DFT results

crystal, symmetry, theory, result
KNaMoBr6, P-31c, r²SCAN+U+rVV10, energy of formation -1.17 eV/atom
Cs4LaNp3O12, I4/mmm, r²SCAN+U, calculated band gap 1.95 eV
VNi14Sn, P4/mmm, DFT-r2SCAN, site moments (V) -0.93 μB
SrCa5Zn4, P4/mmm, DFT-r2SCAN, unscreened plasma energy of free electrons 4.49 eV; least unscreened plasma energy over polarisations 3.76 eV; lowest plasmon 9.46 eV; plasmonic quality −ε1/ε2 at 633 nm 1.1; sunlight absorbed by an opaque piece 31 %; daylight through a 10 nm film 47 %
Sc4Co3Ga, P4/mmm, DFT-r2SCAN, interband ε2 (0.5 eV) 40; interband ε2 (0.75 eV) 21; interband ε2 (1 eV) 13; interband ε2 (1.25 eV) 14; interband ε2 (1.5 eV) 13; interband ε2 (2 eV) 13
C2N3S3, P2_1/c, r²SCAN+rVV10, elastic constant (C44) 4.3 GPa; elastic constant (C55) 14.2 GPa; elastic constant (C66) 7.9 GPa; elastic constant (C15) -5.9 GPa; elastic constant (C25) 3.8 GPa; elastic constant (C35) -1.7 GPa
Hf2ZrNi4Bi2Sb2, I-42m, DFT-r2SCAN, r2SCAN gap without the coupling 0.59 eV
Y5Rh4Au, P4/mmm, DFT-r2SCAN, unscreened plasma energy of free electrons 4.60 eV; least unscreened plasma energy over polarisations 4.53 eV; lowest plasmon 11.37 eV; plasmonic quality −ε1/ε2 at 633 nm 0.86; sunlight absorbed by an opaque piece 39 %; daylight through a 10 nm film 51 %